Simulation summary

According to r2SCAN meta-GGA, marcasite-type RuP2 has a ρ of 6.19 g cm⁻³, an energy relative to competing phases of -77 meV per atom and a cohesive energy (E_coh) of 5.05 eV/atom. Experimentally, it has a density of 6.256 g/cm³ (loellingite, 298 K).
At the r2SCAN meta-GGA level, Ba(ClO2)2 (space group No. 12) shows a ρ of 3.72 g cm⁻³, an energy relative to competing phases of 375 meV per atom and a cohesive energy (E_coh) of 3.19 eV/atom.